## Na2PtC2 in P-3m1, (11-20) surface, ending in Na2PtC2 over Na2PtC2
DFT (r2SCAN) results
computed surface band gap: 0.00 eV

## half-Heusler TiPtSn (100) surface, half a plane of Pt termination above TiSn
DFT (r2SCAN) results
computed surface band gap: 0.00 eV

## MnB₄O₇ (010) surface in #63, O termination above 2 B, Mn, 4 O and 2 O
r²SCAN+U results
computed surface band gap: 3.94 eV

## Ba₄In₂Te₂S₅ (100) surface in #127, Ba (out of BaS₂) termination above Te, 2 S (out of BaS₂) and Ba₂In₂S
r²SCAN+rVV10 results
computed surface band gap: 2.39 eV

## KNa₂FeO₃ (110) surface in #62, KFeO termination above Na₄O₄
r²SCAN+U results
computed surface band gap: 1.21 eV

## Sr(NO3)2 in Pa-3, (110) surface, ending in half a plane of O over NO2
DFT (r2SCAN) results
computed surface band gap: 3.53 eV

## walstromite (BaCa₂Si₃O₉), (010) slab, O (out of SiO) termination above BaO, Si (out of SiO) and O
DFT (r2SCAN) results
computed surface band gap: 3.87 eV

## LaAuOSe in Cmme, (111) surface, ending in half a plane of Au over La
DFT (r2SCAN) results
computed surface band gap: 1.14 eV

## Li₂BeSiO₄ (010) surface in #7, O termination above LiBe, O and O
DFT (r2SCAN) results
computed surface band gap: 5.82 eV

## BiSe₂ (31-2) surface in #12, Se termination above Se, Se and Bi
r²SCAN+rVV10 results
computed surface band gap: 0.94 eV

## half-Heusler HfIrSb (100) surface, half a plane of Ir termination above HfSb
DFT (r2SCAN) results
computed surface band gap: 0.12 eV

## Sr₂CoWO₆ (001) surface in #14, half a plane of Sr termination above O
r²SCAN+U results
computed surface band gap: 2.50 eV

## rock-salt MnSe (100) surface, MnSe termination above MnSe
DFT (r2SCAN) results
computed surface band gap: 1.51 eV

## CsSmZnTe₃ (010) surface in #63, Cs termination above 2 Te
r²SCAN+rVV10 results
remark: 4f levels left out
computed surface band gap: 1.64 eV

## Cs₃BiO₃ (100) surface in #198, O termination above Cs, BiO and Cs₂O
r²SCAN+rVV10 results
computed surface band gap: 2.46 eV

## BaZnPF (101) surface in #129, P termination above ZnF
DFT (r2SCAN) results
computed surface band gap: 0.72 eV

## rhombohedral Cr₂S₃ (11-26) surface in #148, 3 S termination above Cr
DFT (r2SCAN) results
computed surface band gap: 0.39 eV

## BaMn₂P₂ (101) surface in #139, P termination above Mn
DFT (r2SCAN) results
computed surface band gap: 0.46 eV

## BaS₂O₇ (01-1) surface in #2, O termination above S and 2 O
DFT (r2SCAN) results
computed surface band gap: 5.08 eV

## LiGdCl₄ (112) surface in #88, Cl termination above 2 Cl
DFT (r2SCAN) results
computed surface band gap: 3.25 eV

## C₇H₉BrCuN (110) surface in #15, half a plane of H termination above H (out of CH), CH (out of C₂H), H, H, half a plane of C, C, C (out of C₂H), C (out of CH), 3 H, C, half a plane of H and C
r²SCAN+rVV10 results
computed surface band gap: 1.47 eV

## RuGa₃ (111) surface in #136, half a plane of Ga termination above Ga
DFT (r2SCAN) results
computed surface band gap: 0.00 eV

## Ba₃Ti₄O₉ (001) surface in #5, Ti termination above 3 O
r²SCAN+U results
computed surface band gap: 0.90 eV

## jeppeite (K2Ti6O13) in C2/m, (010) surface, ending in K2Ti6O13 over K2Ti6O13
DFT (r2SCAN) results
computed surface band gap: 3.04 eV